Simulation summary

With DFT (r2SCAN), we obtain for PaAcO₄ (space group No. 59) a ΔHf of -3.9 eV atom⁻¹.
With DFT-PBE, we obtain for TlPtCs (space group No. 194) a ΔHf of -0.1 eV atom⁻¹.
With hybrid DFT (HSE06), we obtain for RaBa2Po3O9 (space group P-3m1) a ΔHf of -1.7 eV atom⁻¹.
With DFT-PBE, we obtain for MnEu₄S₅ (space group No. 79) a ΔHf of -1.8 eV atom⁻¹.